Calculated properties

Formula; Case; Functional; Remark; Result
asymmetric 48.2° grain boundary (5 -7 1)/(-1 -1 1) (Σ15) in bcc W; -; r²SCAN + Landauer transport; this method missed its lab check; "specific resistance (resistance × area) 1.50 fΩ m²; mean electron reflectivity seen from the (5 -7 1) grain 55.1 %; mean electron reflectivity seen from the (-1 -1 1) grain 56.1 %; area-normalised Landauer conductance, G/A 0.3697 ×10¹⁵ S/m²"
melt-quenched W₂N film of about 10 Å thickness between two fcc Ir(111) crystals; mean of 3 small samples, listed from the bottom up, close-packed rows parallel, the two leads aligned; r²SCAN + Landauer transport; "this method missed its lab check on sharp joins of pure metals; a learned potential made the glass"; specific resistance (resistance × area) 3.15 fΩ m²
the Σ41 (910)[001] symmetric tilt grain boundary in bcc Nb; -; r²SCAN + Landauer transport; "this method missed its lab check; may depend on the cell's size"; "specific resistance (resistance × area) 0.385 fΩ m²; ⟨R⟩, average electron reflection probability 42.7 %; area-normalised Landauer conductance, G/A 1.109 ×10¹⁵ S/m²"
the Si-terminated fluorite CoSi2(111) / about 10 Å of melt-quenched TaN / Si-terminated fluorite CoSi2(111) junction; the lowest in energy of 3 small samples, listed from the bottom up, close-packed rows parallel, the two leads aligned; r²SCAN + Landauer transport; "this method missed its lab check on sharp joins of pure metals; a learned potential made the glass"; "specific resistance (resistance × area) 4.63 fΩ m²; ⟨R⟩, average electron reflection probability 79.2 %; area-normalised Landauer conductance, G/A 0.1711 ×10¹⁵ S/m²"
the hcp Ru(10-10) / 3.5 O atoms per nm² / hcp Ru(10-10) junction; listed from the bottom up, close-packed rows parallel; r²SCAN + Landauer transport; "this method missed its lab check on sharp joins of pure metals; an idealized interface"; "specific resistance (resistance × area) 0.358 fΩ m²; ⟨R⟩, average electron reflection probability 33.6 %; area-normalised Landauer conductance, G/A 0.9387 ×10¹⁵ S/m²"
fcc Cu(111) / 1 atomic plane of bcc W(110) / fcc Cu(111) junction; listed from the bottom up, matched at 9:7:9 surface cells, strained by up to 1.7%, each crystal's close-packed rows turned from the last one's by 7° then 7°, the two leads aligned; r²SCAN + Landauer transport; "this method missed its lab check on sharp joins of pure metals; an idealized interface"; "specific resistance (resistance × area) 0.764 fΩ m²; ⟨R⟩, average electron reflection probability 46.0 %; area-normalised Landauer conductance, G/A 0.6018 ×10¹⁵ S/m²"
fcc Cu(111) / L12 Al3Lu(111) junction; listed from the bottom up, matched at 16:3 surface cells, strained by up to 0.4%, each crystal's close-packed rows turned from the last one's by 30°; r²SCAN + Landauer transport; "this method missed its lab check on sharp joins of pure metals; an idealized interface"; "specific resistance (resistance × area) 1.43 fΩ m²; average electron reflection coefficient, incident from the bottom Cu 68.1 %; R̄ for electrons incident from the upper Al₃Lu 33.6 %; area-normalised Landauer conductance, G/A 0.3562 ×10¹⁵ S/m²"
the Σ51 (551)[1-10] symmetric tilt grain boundary in fluorite CoSi2; -; PBEsol + Landauer transport; "the same calculation in r2SCAN missed its lab check on pure metals' clean boundaries; may include another fault beside the boundary; a lower structure may exist; may depend on the cell's size"; "specific resistance (resistance × area) 2.02 fΩ m²; ⟨R⟩, average electron reflection probability 62.0 %; area-normalised Landauer conductance, G/A 0.3070 ×10¹⁵ S/m²"
Σ19 (116)[1-10] symmetric tilt grain boundary in rock-salt TiN; -; PBEsol + Landauer transport; the same calculation in r2SCAN missed its lab check on pure metals' clean boundaries; "specific resistance (resistance × area) 2.08 fΩ m²; ⟨R⟩, average electron reflection probability 70.8 %; area-normalised Landauer conductance, G/A 0.3402 ×10¹⁵ S/m²"
metal-to-metal interface of bcc Mo(110) with an interfacial F dose of 3.6 × 10¹⁴ at/cm²; listed from the bottom up, close-packed rows parallel; r²SCAN + Landauer transport; "this method missed its lab check on sharp joins of pure metals; an idealized interface"; "specific resistance (resistance × area) 0.384 fΩ m²; ⟨R⟩, average electron reflection probability 30.7 %; area-normalised Landauer conductance, G/A 0.8008 ×10¹⁵ S/m²"
Σ37 (610)[001] symmetric tilt grain boundary in fcc Rh; -; r²SCAN + Landauer transport; this method missed its lab check; "specific resistance (resistance × area) 0.295 fΩ m²; ⟨R⟩, average electron reflection probability 41.2 %; area-normalised Landauer conductance, G/A 1.396 ×10¹⁵ S/m²"
CsCl-type NiAl(110)/6.9 N atoms per nm²/CsCl-type NiAl(110) junction; listed from the bottom up, close-packed rows parallel; r²SCAN + Landauer transport; "this method missed its lab check on sharp joins of pure metals; an idealized interface; a lower structure may exist"; "specific resistance (resistance × area) 1.23 fΩ m²; ⟨R⟩, average electron reflection probability 55.8 %; area-normalised Landauer conductance, G/A 0.4538 ×10¹⁵ S/m²"
interlayer of nitrogen (7.8 atoms/nm²) sandwiched between two (001) surfaces of B20-type CoSi; listed from the bottom up, close-packed rows parallel; LDA + Landauer transport; "the same calculation in r2SCAN missed its lab check on sharp joins of pure metals; an idealized interface; sensitive to the cell, as the crystal has few channels; may not be converged; its magnetic state is unsure; a lower structure may exist"; "specific resistance (resistance × area) 36.0 fΩ m²; ⟨R⟩, average electron reflection probability 73.8 %; area-normalised Landauer conductance, G/A 0.02048 ×10¹⁵ S/m²"
asymmetric (5 1 3)/(-5 2 1) GB with 78° misorientation in MnP-type NiSi; -; r²SCAN + Landauer transport; this method missed its lab check on pure metals' clean boundaries; "specific resistance (resistance × area) 1.58 fΩ m²; mean electron reflectivity seen from the (5 1 3) grain 49.8 %; mean electron reflectivity seen from the (-5 2 1) grain 48.7 %; area-normalised Landauer conductance, G/A 0.3117 ×10¹⁵ S/m²"
W/TiN/W trilayer of bcc W(110) and Ti-terminated rock-salt TiN(111), 7 atomic planes thick; listed from the bottom up, matched at 10:9:10 surface cells, strained by up to 1.3%, close-packed rows parallel; PBEsol + SOC + Landauer transport; "the same calculation in r2SCAN missed its lab check on sharp joins of pure metals; an idealized interface"; "specific resistance (resistance × area) 3.42 fΩ m²; ⟨R⟩, average electron reflection probability 72.0 %; area-normalised Landauer conductance, G/A 0.2102 ×10¹⁵ S/m²"
(31-44) TB in hcp-Re; -; r²SCAN + Landauer transport; this method missed its lab check; "specific resistance (resistance × area) 1.30 fΩ m²; ⟨R⟩, average electron reflection probability 61.3 %; area-normalised Landauer conductance, G/A 0.4727 ×10¹⁵ S/m²"
asymmetric 46.4° grain boundary (12 -11 5)/(16 -3 -5) (Σ29) in fcc Ir; -; LAK + Landauer transport; the same calculation in r2SCAN missed its lab check; "specific resistance (resistance × area) 0.629 fΩ m²; mean electron reflectivity seen from the (12 -11 5) grain 54.6 %; mean electron reflectivity seen from the (16 -3 -5) grain 56.2 %; area-normalised Landauer conductance, G/A 0.8809 ×10¹⁵ S/m²"
the Σ17 (223)[1-10] symmetric tilt grain boundary in fcc Cu; -; PBEsol + Landauer transport; the same calculation in r2SCAN missed its lab check; "specific resistance (resistance × area) 0.138 fΩ m²; ⟨R⟩, average electron reflection probability 13.3 %; area-normalised Landauer conductance, G/A 0.9682 ×10¹⁵ S/m²"
the CsCl-type RuAl(110) / 7.9 O atoms per nm² / CsCl-type RuAl(110) junction; listed from the bottom up, close-packed rows parallel; LDA + Landauer transport; "the same calculation in r2SCAN missed its lab check on sharp joins of pure metals; an idealized interface; its magnetic state is unsure"; "specific resistance (resistance × area) 1.87 fΩ m²; ⟨R⟩, average electron reflection probability 71.9 %; area-normalised Landauer conductance, G/A 0.3842 ×10¹⁵ S/m²"
Mo2N (fcc metal with ordered N in half of its octahedral holes)(001) / hcp Ru(0001) junction; listed from the bottom up, matched at 6:17 surface cells, strained by up to 1.8%, each crystal's close-packed rows turned from the last one's by 4°; PBEsol + Landauer transport; "the same calculation in r2SCAN missed its lab check on sharp joins of pure metals; an idealized interface"; "specific resistance (resistance × area) 1.95 fΩ m²; average electron reflection probability R from the lower Mo₂N side 51.3 %; mean reflection coefficient for electrons arriving from the top Ru layer 80.0 %; area-normalised Landauer conductance, G/A 0.3360 ×10¹⁵ S/m²"
the fcc Ir(111) / 7 atomic planes of N-terminated rock-salt TiN(111) / fcc Ir(111) junction; listed from the bottom up, matched at 16:13:16 surface cells, strained by up to 0.5%, each crystal's close-packed rows turned from the last one's by 14° then 14°, the two leads twinned; LAK + Landauer transport; "the same calculation in r2SCAN missed its lab check on sharp joins of pure metals; an idealized interface; a lower structure may exist"; "specific resistance (resistance × area) 2.32 fΩ m²; ⟨R⟩, average electron reflection probability 81.1 %; area-normalised Landauer conductance, G/A 0.3496 ×10¹⁵ S/m²"
CsCl-type RhAl(110) / about 10 Å of melt-quenched TaN / CsCl-type RhAl(110) junction; the lowest in energy of 3 small samples, listed from the bottom up, close-packed rows parallel; LAK + Landauer transport; "the same calculation in r2SCAN missed its lab check on sharp joins of pure metals; a learned potential made the glass"; "specific resistance (resistance × area) 11.4 fΩ m²; ⟨R⟩, average electron reflection probability 82.2 %; area-normalised Landauer conductance, G/A 0.07210 ×10¹⁵ S/m²"
the Σ9 (221)[1-10] symmetric tilt grain boundary in fcc Au; -; LAK + Landauer transport; the same calculation in r2SCAN missed its lab check; "specific resistance (resistance × area) 0.333 fΩ m²; ⟨R⟩, average electron reflection probability 22.6 %; area-normalised Landauer conductance, G/A 0.6785 ×10¹⁵ S/m²"
the N-terminated rock-salt TiN(111) / CsCl-type RuAl(110) junction; listed from the bottom up, matched at 10:6 surface cells, strained by up to 1.2%, each crystal's close-packed rows turned from the last one's by 19°; PBEsol + Landauer transport; "the same calculation in r2SCAN missed its lab check on sharp joins of pure metals; an idealized interface"; "specific resistance (resistance × area) 1.37 fΩ m²; average electron reflection probability R from the lower TiN side 64.1 %; R̄ for electrons incident from the upper RuAl 65.4 %; area-normalised Landauer conductance, G/A 0.4721 ×10¹⁵ S/m²"
asymmetric 71° grain boundary (1 0 1)/(-4 3 -5) in D022 Al3Ti; -; PBEsol + Landauer transport; the same calculation in r2SCAN missed its lab check on pure metals' clean boundaries; "specific resistance (resistance × area) 2.70 fΩ m²; mean electron reflectivity seen from the (1 0 1) grain 59.8 %; mean electron reflectivity seen from the (-4 3 -5) grain 57.4 %; area-normalised Landauer conductance, G/A 0.2173 ×10¹⁵ S/m²"
hcp Zr bicrystal boundary of symmetric tilt type, GB plane (11-27), tilt axis [1-100]; -; LAK + Landauer transport; "the same calculation in r2SCAN missed its lab check; may depend on the cell's size"; "specific resistance (resistance × area) 3.42 fΩ m²; ⟨R⟩, average electron reflection probability 65.3 %; area-normalised Landauer conductance, G/A 0.1909 ×10¹⁵ S/m²"
Σ55 (9-52)[11-2] symmetric tilt grain boundary in fcc Al; -; LAK + Landauer transport; the same calculation in r2SCAN missed its lab check; "specific resistance (resistance × area) 0.350 fΩ m²; ⟨R⟩, average electron reflection probability 32.6 %; area-normalised Landauer conductance, G/A 0.9308 ×10¹⁵ S/m²"
the asymmetric 48.9° grain boundary (1 -4 0)/(-10 -2 7) (Σ51) in L12 Al3Lu; -; PBEsol + Landauer transport; "the same calculation in r2SCAN missed its lab check on pure metals' clean boundaries; a form of nearly equal energy has another resistance"; "specific resistance (resistance × area) 1.88 fΩ m²; mean electron reflectivity seen from the (1 -4 0) grain 53.7 %; mean electron reflectivity seen from the (-10 -2 7) grain 52.6 %; area-normalised Landauer conductance, G/A 0.2832 ×10¹⁵ S/m²"
Mo/TaN/Mo trilayer of bcc Mo(110) and Ta-terminated rock-salt TaN(111), 15 atomic planes thick; listed from the bottom up, matched at 6:5:6 surface cells, strained by up to 0.9%, each crystal's close-packed rows turned from the last one's by 19° then 19°; r²SCAN + Landauer transport; "this method missed its lab check on sharp joins of pure metals; an idealized interface; a layer is distorted or partly rebuilt"; "specific resistance (resistance × area) 2.98 fΩ m²; ⟨R⟩, average electron reflection probability 77.8 %; area-normalised Landauer conductance, G/A 0.2607 ×10¹⁵ S/m²"
the C54 TiSi2(001) / 6.8 B atoms per nm² / C54 TiSi2(001) junction; listed from the bottom up, close-packed rows parallel, with a the shortest axis and c the longest; LAK + Landauer transport; "the same calculation in r2SCAN missed its lab check on sharp joins of pure metals; an idealized interface; a lower structure may exist"; "specific resistance (resistance × area) 2.00 fΩ m²; ⟨R⟩, average electron reflection probability 52.1 %; area-normalised Landauer conductance, G/A 0.2599 ×10¹⁵ S/m²"
bcc W(110) / D022 Al3Nb(112) junction; listed from the bottom up, matched at 12:3 surface cells, strained by up to 1%, close-packed rows parallel; r²SCAN + Landauer transport; "this method missed its lab check on sharp joins of pure metals; an idealized interface; sensitive to the cell, as the crystal has few channels"; "specific resistance (resistance × area) 11.6 fΩ m²; average electron reflection coefficient, incident from the bottom W 93.0 %; R̄ for electrons incident from the upper Al₃Nb 41.8 %; area-normalised Landauer conductance, G/A 0.05789 ×10¹⁵ S/m²"
(103)[010] symmetric tilt grain boundary in θ-CuAl2; -; r²SCAN + Landauer transport; "this method missed its lab check on pure metals' clean boundaries; may include another fault beside the boundary"; "specific resistance (resistance × area) 0.839 fΩ m²; ⟨R⟩, average electron reflection probability 47.3 %; area-normalised Landauer conductance, G/A 0.5638 ×10¹⁵ S/m²"